DFT results

| formula | case | functional | remark | distance from the attacked Nb to the leaving O [Å] | distance from the attacked Nb to the molecule's F [Å] | distance from the molecule's F to the transferred H [Å] | distance from the leaving O to the transferred H [Å] |
|---|---|---|---|---|---|---|---|
| amorphous Nb2O5 network | reaction Nb-O + HF → Nb-F + H-O of one molecule with one Nb-O bond, in the product state after cleavage of one typical Nb–O bond (length 1.83 Å, Nb–O–Nb angle 136°, Nb center bound to 5 O, departing O to 2 Nb) | r2SCAN+rVV10 | a learned potential made the glass; other bonds change too; the attacked bond doesn't fully break | 2.07 | 2.17 | 2.34 | 0.99 |